Simulation summary

(NH4)2Cd(NH3)2(C2O4)Cl2 [P-1], gap: HSE06 by the Bethe-Salpeter equation (on r2SCAN's bands, from HSE06's gap) → E_opt (lowest bright exciton, band gap from HSE06) 4.64 eV
Pb2HfO4 [P4_2/mbc], gap: HSE06 by the Bethe-Salpeter equation (on r2SCAN's bands, from HSE06's gap) → E_opt (lowest bright exciton, band gap from HSE06) 3.19 eV